Relaxed structures from a DFT study of these cases:
- an O vacancy with added F near the interface of monoclinic HfO2(001) on amorphous SiO2
- an O vacancy near the interface of monoclinic HfO2(001) on amorphous SiO2

They can include metastable forms and reference structures, such as a clean host or a free molecule. Learned potentials proposed many of the starting structures, and made any amorphous part.

A periodic cell (FHf50O177Si39, net moment 1 μB), relaxed in r2SCAN:
267
Lattice="11.4649 0 0 0.1224 11.5557 0 0 0 26.6217" pbc="T T T"
O 0.537 4.098 0.032
O 10.473 1.869 0.091
O 2.868 8.657 0.078
O 7.924 8.86 0.101
O 3.426 11.328 0.074
O 1.172 6.74 0.195
O 6.112 4.17 0.273
O 2.754 2.304 0.486
O 9.646 5.297 0.535
O 0.569 9.322 0.5
O 7.433 0.276 0.6
O 5.449 7.026 0.727
Hf 5.662 11.421 0.662
Hf 3.539 6.792 0.916
Hf 9.974 9.036 0.967
Hf 0.76 2.247 1.209
Hf 7.723 4.514 1.206
Hf 9.101 0.811 1.389
Hf 4.694 3.203 1.363
Hf 2.387 10.112 1.541
Hf 0.118 5.594 1.573
O 3.58 4.915 1.725
Hf 6.8 8.012 1.663
O 1.168 0.329 1.761
O 8.281 2.714 1.784
O 5.823 9.749 1.868
O 10.611 7.37 1.98
O 5.445 1.462 2.34
O 7.725 6.184 2.432
O 10.105 10.71 2.388
O 0.888 3.785 2.529
O 3.267 8.365 2.551
O 10.788 1.762 2.727
O 8.592 8.692 2.701
O 6.267 4.042 2.794
O 1.648 6.287 2.818
O 3.827 10.982 2.772
O 3.517 2.87 3.211
O 10.312 5.137 3.224
O 8.113 0.582 3.266
O 1.226 9.755 3.262
O 5.867 7.602 3.476
Hf 0.189 0.02 3.645
Hf 7.111 2.316 3.665
Hf 2.596 4.637 3.683
Hf 9.47 6.991 3.688
Hf 4.809 9.37 3.738
Hf 3.941 1.073 4.018
Hf 10.831 3.371 4.139
Hf 6.292 5.706 4.146
Hf 1.751 7.95 4.117
Hf 8.639 10.325 4.084
O 1.906 0.813 4.395
O 6.626 10.058 4.44
O 8.826 3.05 4.488
O 4.295 5.412 4.451
O 11.199 7.592 4.537
O 5.837 1.337 5.017
O 10.521 10.571 5.034
O 1.283 3.655 5.085
O 8.192 5.95 5.084
O 3.622 8.272 5.144
O 11.121 1.491 5.336
O 8.914 8.413 5.335
O 4.343 10.746 5.341
O 6.569 3.801 5.365
O 2.041 6.095 5.401
O 3.563 2.058 5.893
O 10.467 4.402 5.937
O 1.337 8.988 5.915
O 8.255 11.326 5.92
O 5.925 6.611 6.024
Hf 1.561 1.757 6.286
Hf 8.448 4.074 6.325
Hf 10.815 8.659 6.309
Hf 6.25 10.991 6.288
Hf 3.902 6.368 6.363
Hf 9.871 0.457 6.71
Hf 5.287 2.763 6.707
Hf 3.076 9.675 6.736
Hf 0.752 5.065 6.758
Hf 7.666 7.371 6.754
O 2.088 11.462 7.024
O 8.951 2.276 7.141
O 4.321 4.542 7.119
O 6.692 9.155 7.087
O 11.296 6.874 7.182
O 6.176 1.066 7.648
O 10.85 10.31 7.628
O 1.622 3.37 7.699
O 8.538 5.674 7.725
O 3.969 7.968 7.744
O 4.75 10.533 7.926
O 0.059 1.331 7.968
O 6.975 3.639 7.975
O 2.406 5.928 8.032
O 9.326 8.227 7.972
O 8.81 0.133 8.537
O 4.236 2.442 8.53
O 1.991 9.328 8.523
O 11.11 4.719 8.585
O 6.619 7.048 8.632
Hf 7.91 1.934 8.941
Hf 5.636 8.825 8.925
Hf 1.049 11.147 8.876
Hf 3.252 4.203 8.964
Hf 10.214 6.536 8.972
Hf 4.692 0.615 9.278
Hf 9.367 9.867 9.33
Hf 0.072 2.928 9.415
Hf 7.02 5.212 9.393
Hf 2.457 7.561 9.422
O 2.675 0.282 9.638
O 7.383 9.486 9.744
O 5.015 4.903 9.813
O 9.578 2.546 9.927
O 0.491 7.097 9.889
O 6.596 0.857 10.24
O 11.247 10.129 10.185
O 1.953 3.188 10.319
O 8.913 5.51 10.355
O 4.373 7.759 10.362
O 5.132 10.234 10.507
O 0.407 1.004 10.571
O 7.265 3.373 10.551
O 9.671 7.979 10.608
O 2.765 5.612 10.659
O 4.305 1.606 11.062
O 2.06 8.749 11.149
O 8.956 10.902 11.146
O 11.202 4.03 11.295
O 6.606 6.193 11.375
Hf 2.292 1.196 11.513
Hf 4.631 5.907 11.604
Hf 7.048 10.415 11.624
Hf 9.153 3.834 11.745
Hf 0.113 8.177 11.699
Hf 6.132 2.187 11.785
Hf 3.837 9.434 11.882
Hf 10.74 11.485 11.87
Hf 8.398 7.047 11.95
Hf 1.504 4.571 12.074
O 2.988 11.1 12.289
O 5.006 3.853 12.477
O 7.486 8.714 12.454
O 1.341 6.789 12.71
O 10.99 9.729 12.702
O 2.557 2.846 12.81
O 7.17 0.623 12.885
O 9.639 1.487 12.862
O 10.262 6.837 12.983
O 3.94 7.689 12.989
O 7.602 3.014 13.053
O 5.418 10.461 13.086
O 0.717 0.598 13.16
O 3.294 5.374 13.279
Si 3.996 3.08 13.524
O 4.799 1.581 13.59
O 9.707 4.333 13.6
Si 2.684 6.84 13.632
Si 8.251 1.639 13.652
F 0.828 4.504 13.872
Si 5.032 0.033 14.223
Si 9.916 5.76 14.235
O 1.612 9.784 14.295
Si 0.846 11.254 14.488
O 8.489 6.547 14.678
O 3.865 3.457 15.049
O 10.786 10.971 15.024
O 3.881 11.081 15.04
O 2.339 7.372 15.125
O 8.184 1.616 15.277
O 6.118 0.18 15.403
Si 1.651 8.77 15.577
O 9.021 9.012 15.588
O 10.704 5.593 15.656
O 1.487 0.365 15.775
Si 8.41 7.553 15.968
O 0.103 8.627 16.014
Si 10.388 9.757 16.021
Si 6.883 1.326 16.236
Si 2.918 11.116 16.317
O 5.987 2.679 16.428
Si 4.604 3.539 16.467
O 6.895 7.69 16.455
O 4.797 5.122 16.717
O 2.509 9.577 16.705
Si 10.495 5.92 17.233
O 9.227 6.935 17.236
O 3.547 2.964 17.537
O 10.253 10.381 17.488
O 3.474 0.31 17.563
O 7.228 0.737 17.704
O 4.683 7.653 17.674
O 0.372 6.637 17.753
Si 6.194 8.25 17.801
O 6.452 9.834 17.833
Si 4.338 6.08 17.94
O 10.232 4.713 18.325
O 2.792 5.916 18.297
Si 3.141 1.668 18.393
O 1.573 1.662 18.746
Si 7.104 11.031 18.717
Si 1.403 6.362 18.956
Si 10.143 10.579 19.076
O 5.227 5.553 19.181
O 6.774 7.676 19.214
O 8.544 10.666 19.395
O 10.812 0.358 19.516
O 4.074 1.698 19.695
Si 10.863 4.39 19.816
O 1.571 7.722 19.786
O 10.886 9.342 19.828
Si 0.467 1.45 19.913
O 0.806 5.192 19.901
O 5.995 11.301 19.864
O 11.128 2.829 20.069
Si 6.288 6.384 20.057
O 7.547 5.45 20.372
Si 0.84 8.945 20.518
O 1.905 10.175 20.493
Si 4.917 0.753 20.689
O 9.923 4.846 21.058
O 1.271 1.024 21.275
O 5.521 6.768 21.443
O 5.975 1.681 21.477
O 3.776 0.005 21.605
Si 8.436 4.999 21.642
Si 2.291 11.262 21.646
O 5.277 4.152 21.947
O 0.56 8.546 22.064
O 7.815 3.586 22.212
Si 6.31 2.973 22.369
Si 5.068 5.654 22.53
O 8.354 6.18 22.773
O 3.568 5.8 23.05
O 1.795 10.62 23.073
Si 0.777 9.371 23.432
O 6.015 5.79 23.837
O 6.046 2.447 23.887
Si 7.387 6.586 24.029
O 10.814 9.873 23.97
O 10.075 0.738 24.327
O 1.686 4.733 24.326
O 7.088 8.149 24.267
O 11.245 2.998 24.393
Si 3.212 5.186 24.52
O 8.282 10.389 24.472
O 3.503 1.425 24.564
O 1.331 8.396 24.591
O 10.674 5.5 24.751
Si 9.794 10.79 24.799
Si 4.783 2.425 24.875
O 4.113 3.884 24.892
Si 0.325 4.378 25.047
Si 11.069 1.632 25.191
Si 7.26 9.416 25.283
O 8.105 6.017 25.377
O 1.096 1.061 25.648
O 3.457 6.237 25.666
O 5.931 10.214 25.691
Si 9.67 6.217 25.79
Si 2.73 1.092 25.956
O 10.117 7.732 25.991
Si 1.367 8.225 26.19
O 5.188 1.834 26.349
O 9.953 10.792 26.418

A periodic cell (FHf50O177Si39, charge -1), relaxed in r2SCAN:
267
Lattice="11.4649 0 0 0.1224 11.5557 0 0 0 26.6217" pbc="T T T"
O 0.519 4.094 0.05
O 10.473 1.857 0.099
O 2.859 8.653 0.086
O 7.913 8.844 0.102
O 3.423 11.324 0.077
O 1.16 6.736 0.204
O 6.12 4.168 0.288
O 2.747 2.3 0.493
O 9.635 5.305 0.542
O 0.564 9.32 0.505
O 7.43 0.267 0.615
Hf 5.657 11.417 0.678
O 5.436 7.012 0.76
Hf 3.522 6.788 0.948
Hf 9.967 9.036 0.974
Hf 0.755 2.251 1.225
Hf 7.723 4.515 1.231
Hf 9.098 0.812 1.402
Hf 4.697 3.202 1.378
Hf 0.113 5.597 1.593
Hf 2.385 10.111 1.551
O 3.575 4.906 1.732
Hf 6.795 8.005 1.679
O 1.165 0.329 1.762
O 8.286 2.716 1.793
O 5.818 9.74 1.868
O 10.609 7.374 1.99
O 5.447 1.46 2.348
O 10.105 10.711 2.387
O 0.889 3.788 2.543
O 7.727 6.184 2.46
O 3.268 8.368 2.56
O 10.788 1.769 2.734
O 8.589 8.695 2.696
O 6.268 4.043 2.811
O 1.659 6.291 2.818
O 3.832 10.987 2.768
O 3.525 2.877 3.223
O 10.311 5.143 3.236
O 8.124 0.594 3.276
O 1.228 9.76 3.269
O 5.878 7.611 3.502
Hf 0.192 0.029 3.654
Hf 7.123 2.326 3.689
Hf 2.596 4.639 3.703
Hf 9.466 6.999 3.704
Hf 4.812 9.377 3.749
Hf 3.951 1.076 4.028
Hf 1.754 7.953 4.135
Hf 8.641 10.326 4.089
Hf 10.833 3.379 4.166
Hf 6.293 5.709 4.18
O 1.913 0.824 4.39
O 6.625 10.084 4.426
O 8.829 3.07 4.504
O 4.295 5.424 4.456
O 11.203 7.585 4.546
O 5.846 1.348 5.023
O 10.526 10.58 5.029
O 1.289 3.666 5.099
O 8.204 5.96 5.123
O 3.629 8.278 5.153
O 11.13 1.501 5.328
O 8.91 8.422 5.316
O 4.347 10.757 5.336
O 6.579 3.815 5.38
O 2.039 6.107 5.413
O 3.576 2.067 5.899
O 1.341 8.99 5.921
O 8.258 11.322 5.918
O 10.475 4.415 5.961
O 5.927 6.596 6.052
Hf 1.571 1.771 6.286
Hf 10.811 8.662 6.315
Hf 6.252 10.997 6.293
Hf 8.451 4.098 6.364
Hf 3.899 6.382 6.386
Hf 9.874 0.462 6.712
Hf 5.299 2.782 6.725
Hf 3.083 9.68 6.748
Hf 0.748 5.097 6.803
Hf 7.671 7.381 6.784
O 6.659 9.139 7.048
O 2.107 11.472 7.01
O 8.959 2.292 7.128
O 4.329 4.555 7.121
O 11.296 6.898 7.22
O 6.19 1.078 7.647
O 10.862 10.316 7.617
O 1.632 3.381 7.708
O 8.564 5.681 7.806
O 3.979 7.979 7.758
O 0.08 1.335 7.94
O 9.312 8.251 7.913
O 4.755 10.555 7.916
O 6.993 3.666 7.998
O 2.421 5.94 8.044
O 8.822 0.162 8.504
O 4.26 2.467 8.537
O 2.004 9.345 8.527
O 11.129 4.743 8.629
O 6.661 7.078 8.679
Hf 7.917 1.939 8.927
Hf 5.636 8.841 8.934
Hf 1.07 11.163 8.867
Hf 3.297 4.242 8.987
Hf 10.195 6.581 9.038
Hf 4.689 0.631 9.281
Hf 9.367 9.86 9.315
Hf 0.152 2.933 9.382
Hf 7.077 5.252 9.495
Hf 2.46 7.58 9.478
O 2.687 0.313 9.636
O 7.351 9.629 9.649
O 5.063 4.917 9.84
O 9.631 2.511 9.897
O 0.505 7.102 9.902
O 6.578 0.896 10.239
O 11.25 10.203 10.163
O 2.018 3.224 10.311
O 4.427 7.774 10.386
O 0.455 1.05 10.542
O 7.322 3.352 10.548
O 8.959 5.475 10.543
O 9.64 8.067 10.468
O 5.102 10.267 10.498
O 2.812 5.65 10.664
O 4.302 1.643 11.069
O 8.947 10.982 11.092
O 2.103 8.759 11.16
O 11.276 3.902 11.282
Hf 2.3 1.223 11.53
O 6.645 6.126 11.462
Hf 4.665 5.931 11.642
Hf 7.039 10.52 11.558
Hf 9.256 3.694 11.682
Hf 11.46 8.236 11.681
Hf 10.615 0.001 11.803
Hf 6.117 2.249 11.787
Hf 3.846 9.442 11.897
Hf 1.502 4.617 12.092
Hf 8.389 7.091 12.342
O 7.513 8.828 12.322
O 2.996 11.122 12.284
O 4.979 3.895 12.492
O 9.58 1.622 12.73
O 1.336 6.747 12.677
O 10.994 9.868 12.678
O 2.515 2.893 12.848
O 10.274 7.165 12.786
O 7.163 0.708 12.868
O 3.94 7.651 12.985
O 0.687 0.612 13.143
O 7.581 3.116 13.063
O 5.432 10.517 13.076
O 3.232 5.339 13.342
O 9.787 4.438 13.427
Si 3.965 3.137 13.547
O 4.78 1.638 13.586
Si 8.233 1.734 13.63
Si 2.655 6.837 13.623
Si 5.022 0.085 14.207
Si 11.216 4.228 14.251
O 7.939 6.775 14.253
O 1.587 9.782 14.276
Si 0.778 11.239 14.46
F 11.171 2.668 14.702
O 3.865 11.147 15.017
O 3.854 3.469 15.086
O 2.338 7.384 15.112
O 10.744 10.917 15.051
O 8.189 1.662 15.252
O 6.111 0.233 15.386
O 9.068 8.838 15.5
Si 1.661 8.786 15.568
O 1.435 0.35 15.749
Si 8.336 7.381 15.675
O 11.109 4.885 15.763
Si 10.356 9.654 16
O 0.147 8.62 16.075
Si 6.891 1.365 16.218
Si 2.889 11.15 16.284
O 6.002 2.721 16.436
Si 4.618 3.577 16.489
O 6.99 7.62 16.539
O 4.801 5.16 16.736
O 9.227 6.437 16.655
O 2.549 9.597 16.672
Si 10.51 5.564 17.072
O 3.424 0.361 17.537
O 10.104 10.246 17.475
O 3.572 3.013 17.575
O 7.231 0.755 17.68
O 0.19 6.522 17.715
O 4.706 7.69 17.658
Si 6.243 8.236 17.801
O 6.496 9.825 17.819
Si 4.287 6.139 17.924
O 2.713 5.995 18.188
O 10.149 4.54 18.325
Si 3.114 1.707 18.386
O 1.545 1.745 18.732
Si 7.099 11.049 18.692
Si 1.286 6.31 18.865
Si 10.097 10.56 19.043
O 5.101 5.615 19.222
O 6.75 7.681 19.257
O 10.833 0.33 19.378
O 8.519 10.729 19.428
O 4.019 1.695 19.71
O 1.412 7.657 19.728
Si 10.815 4.312 19.801
O 0.776 5.099 19.821
O 5.961 11.319 19.814
Si 0.444 1.423 19.877
O 10.814 9.355 19.868
Si 6.226 6.391 20.073
O 11.075 2.764 20.155
O 7.466 5.414 20.361
Si 0.769 8.892 20.507
O 1.886 10.078 20.472
Si 4.88 0.736 20.67
O 9.878 4.835 21.027
O 1.247 0.937 21.218
O 5.922 1.659 21.487
O 5.504 6.768 21.485
Si 8.391 4.979 21.611
Si 2.271 11.186 21.603
O 3.876 11.499 21.567
O 5.244 4.141 21.967
O 0.525 8.494 22.063
O 7.783 3.563 22.193
Si 6.278 2.955 22.367
Si 5.05 5.644 22.556
O 8.319 6.163 22.746
O 1.782 10.569 23.044
O 3.554 5.795 23.082
Si 0.757 9.334 23.421
O 6.036 2.437 23.892
O 6.005 5.771 23.859
Si 7.377 6.577 24.019
O 10.802 9.858 23.962
O 10.074 0.726 24.331
O 7.074 8.14 24.264
O 11.231 2.992 24.409
O 1.685 4.71 24.354
O 8.275 10.376 24.474
O 3.5 1.424 24.575
Si 3.207 5.179 24.551
O 1.316 8.379 24.596
O 10.676 5.499 24.76
Si 9.789 10.776 24.799
Si 4.781 2.419 24.889
O 4.116 3.88 24.916
Si 0.315 4.369 25.064
Si 11.065 1.619 25.2
Si 7.25 9.405 25.287
O 8.112 6.017 25.359
O 1.094 1.049 25.643
O 3.447 6.232 25.694
O 5.928 10.212 25.698
Si 9.667 6.219 25.794
Si 2.724 1.089 25.965
O 10.115 7.734 25.994
Si 1.359 8.221 26.198
O 5.189 1.831 26.361
O 9.947 10.781 26.415

A periodic cell (FHf50O177Si39, net moment 1 μB), relaxed in r2SCAN:
267
Lattice="11.4649 0 0 0.1224 11.5557 0 0 0 26.6217" pbc="T T T"
O 0.517 4.1 0.041
O 10.461 1.869 0.091
O 2.859 8.656 0.08
O 7.913 8.862 0.106
O 3.413 11.325 0.075
O 1.164 6.739 0.204
O 6.098 4.168 0.278
O 2.738 2.302 0.489
O 0.562 9.324 0.498
O 7.422 0.28 0.61
O 9.637 5.305 0.556
Hf 5.65 11.425 0.665
O 5.447 7.013 0.75
Hf 3.532 6.794 0.924
Hf 9.967 9.043 0.966
Hf 0.747 2.258 1.213
Hf 7.707 4.527 1.213
Hf 9.092 0.822 1.391
Hf 4.681 3.207 1.365
Hf 2.378 10.115 1.541
Hf 0.112 5.602 1.584
O 3.565 4.917 1.727
Hf 6.797 8.017 1.673
O 1.156 0.334 1.759
O 8.274 2.729 1.788
O 5.812 9.747 1.864
O 10.611 7.383 1.991
O 5.441 1.472 2.346
O 10.1 10.722 2.386
O 0.885 3.794 2.537
O 7.725 6.191 2.456
O 3.264 8.374 2.556
O 10.781 1.778 2.73
O 8.588 8.703 2.695
O 6.261 4.058 2.803
O 1.646 6.298 2.826
O 3.825 10.994 2.764
O 3.517 2.884 3.218
O 10.313 5.152 3.241
O 8.118 0.603 3.271
O 1.222 9.765 3.267
O 5.875 7.619 3.497
Hf 0.187 0.035 3.642
Hf 7.119 2.337 3.67
Hf 2.594 4.649 3.691
Hf 9.467 7.005 3.695
Hf 4.807 9.383 3.736
Hf 3.948 1.083 4.013
Hf 1.748 7.96 4.125
Hf 8.639 10.336 4.077
Hf 10.832 3.387 4.152
Hf 6.291 5.719 4.166
O 1.909 0.832 4.386
O 6.622 10.091 4.424
O 8.827 3.075 4.503
O 4.292 5.437 4.451
O 11.199 7.594 4.551
O 5.843 1.355 5.018
O 10.521 10.584 5.028
O 1.284 3.674 5.095
O 8.201 5.966 5.122
O 3.625 8.284 5.149
O 11.126 1.506 5.327
O 8.905 8.429 5.318
O 4.341 10.762 5.332
O 6.577 3.821 5.371
O 2.036 6.114 5.415
O 3.574 2.075 5.891
O 1.34 8.998 5.924
O 8.255 11.333 5.917
O 10.474 4.423 5.961
O 5.927 6.608 6.049
Hf 1.57 1.779 6.268
Hf 8.452 4.106 6.347
Hf 10.808 8.674 6.306
Hf 6.251 11.004 6.279
Hf 3.9 6.399 6.368
Hf 9.87 0.47 6.699
Hf 5.303 2.782 6.698
Hf 3.08 9.694 6.734
Hf 0.747 5.104 6.788
Hf 7.671 7.391 6.771
O 6.658 9.148 7.049
O 2.098 11.482 7.01
O 8.96 2.303 7.135
O 4.333 4.561 7.105
O 11.297 6.905 7.224
O 6.198 1.09 7.644
O 10.858 10.33 7.617
O 1.634 3.39 7.704
O 8.565 5.688 7.807
O 3.974 7.996 7.754
O 0.075 1.353 7.943
O 9.314 8.259 7.915
O 4.753 10.569 7.91
O 6.989 3.677 7.989
O 2.429 5.951 8.042
O 8.822 0.174 8.508
O 4.259 2.469 8.52
O 2.002 9.36 8.534
O 11.126 4.743 8.634
O 6.66 7.084 8.68
Hf 7.902 1.94 8.908
Hf 3.316 4.244 8.94
Hf 5.636 8.848 8.921
Hf 1.06 11.177 8.859
Hf 10.197 6.587 9.023
Hf 4.681 0.636 9.268
Hf 9.365 9.87 9.309
Hf 0.153 2.934 9.365
Hf 7.086 5.255 9.466
Hf 2.454 7.603 9.454
O 2.677 0.329 9.632
O 7.349 9.636 9.651
O 5.068 4.932 9.832
O 9.631 2.53 9.917
O 0.509 7.091 9.902
O 6.563 0.903 10.234
O 11.248 10.209 10.162
O 2.017 3.252 10.297
O 4.421 7.764 10.383
O 7.324 3.353 10.536
O 8.96 5.462 10.548
O 9.633 8.066 10.472
O 5.088 10.261 10.49
O 0.449 1.065 10.55
O 2.815 5.634 10.652
O 4.29 1.661 11.06
O 8.943 10.995 11.092
O 2.099 8.726 11.177
O 11.287 3.928 11.316
Hf 2.298 1.208 11.529
O 6.657 6.138 11.464
Hf 7.029 10.537 11.546
Hf 9.255 3.686 11.642
Hf 4.694 5.941 11.629
Hf 11.453 8.21 11.68
Hf 6.105 2.26 11.776
Hf 10.738 11.536 11.807
Hf 3.847 9.427 11.898
Hf 1.577 4.631 11.957
Hf 8.378 7.125 12.325
O 7.509 8.857 12.337
O 2.991 11.104 12.266
O 4.975 3.905 12.49
O 1.315 6.684 12.686
O 10.975 9.836 12.673
O 9.598 1.614 12.751
O 2.485 2.911 12.836
O 10.271 7.102 12.76
O 7.151 0.736 12.853
O 7.616 3.14 13.03
O 3.932 7.618 12.982
O 0.699 0.573 13.139
O 5.424 10.53 13.062
O 3.204 5.301 13.333
Si 3.945 3.155 13.543
O 9.835 4.354 13.496
O 4.756 1.648 13.573
Si 8.232 1.743 13.615
Si 2.647 6.808 13.621
Si 5.013 0.095 14.198
O 7.962 6.77 14.243
O 1.593 9.738 14.265
Si 11.084 4.115 14.446
Si 0.791 11.197 14.455
F 11.395 2.582 14.693
O 10.752 10.894 15.038
O 3.867 11.144 15.014
O 3.828 3.464 15.085
O 2.321 7.343 15.11
O 8.187 1.69 15.239
O 6.118 0.244 15.358
O 9.08 8.829 15.507
Si 1.668 8.759 15.573
O 1.435 0.309 15.748
Si 8.348 7.375 15.672
O 11.068 4.72 15.925
Si 10.366 9.647 16.01
O 0.156 8.608 16.091
Si 6.888 1.371 16.209
Si 2.898 11.128 16.289
O 5.993 2.723 16.418
Si 4.604 3.57 16.487
O 7.01 7.594 16.547
O 9.263 6.425 16.634
O 4.787 5.152 16.732
O 2.575 9.567 16.659
Si 10.492 5.562 17.179
O 3.417 0.344 17.543
O 10.118 10.26 17.474
O 3.563 2.995 17.569
O 7.231 0.751 17.662
O 0.236 6.484 17.719
O 4.729 7.675 17.673
Si 6.266 8.224 17.811
O 6.514 9.814 17.809
Si 4.318 6.123 17.946
O 2.748 5.979 18.245
Si 3.111 1.695 18.394
O 10.104 4.591 18.443
O 1.542 1.742 18.738
Si 7.103 11.047 18.683
Si 1.316 6.301 18.902
Si 10.103 10.569 19.047
O 5.174 5.587 19.211
O 6.785 7.676 19.262
O 10.834 0.34 19.39
O 8.524 10.736 19.419
O 4.022 1.689 19.71
O 1.416 7.667 19.73
O 5.962 11.317 19.799
Si 0.451 1.424 19.895
Si 10.826 4.323 19.893
O 0.787 5.106 19.865
O 10.819 9.358 19.86
Si 6.272 6.382 20.083
O 11.088 2.767 20.184
O 7.523 5.428 20.395
Si 0.771 8.902 20.51
O 1.89 10.084 20.474
Si 4.889 0.732 20.67
O 9.915 4.83 21.136
O 1.261 0.938 21.23
O 5.936 1.656 21.479
O 5.519 6.759 21.48
Si 2.284 11.185 21.611
O 3.889 11.494 21.57
Si 8.408 4.978 21.671
O 5.254 4.138 21.959
O 0.519 8.502 22.062
O 7.787 3.558 22.222
Si 6.28 2.948 22.37
Si 5.052 5.639 22.551
O 8.319 6.157 22.804
O 1.792 10.565 23.048
O 3.55 5.79 23.061
Si 0.759 9.337 23.423
O 6.02 2.429 23.89
O 5.987 5.767 23.869
O 10.809 9.866 23.97
Si 7.355 6.57 24.058
O 10.063 0.732 24.325
O 1.665 4.744 24.342
O 7.058 8.136 24.287
O 11.235 2.995 24.398
Si 3.195 5.184 24.533
O 8.274 10.373 24.468
O 3.483 1.418 24.569
O 1.314 8.372 24.592
O 10.645 5.492 24.762
Si 9.786 10.782 24.795
Si 4.761 2.417 24.88
O 4.089 3.876 24.904
Si 0.303 4.377 25.055
Si 11.056 1.627 25.192
Si 7.247 9.412 25.287
O 8.081 6.014 25.41
O 1.081 1.053 25.649
O 3.452 6.236 25.676
O 5.924 10.222 25.694
Si 9.652 6.216 25.805
Si 2.712 1.088 25.96
O 10.103 7.731 25.999
Si 1.359 8.222 26.192
O 5.171 1.832 26.355
O 9.941 10.791 26.414
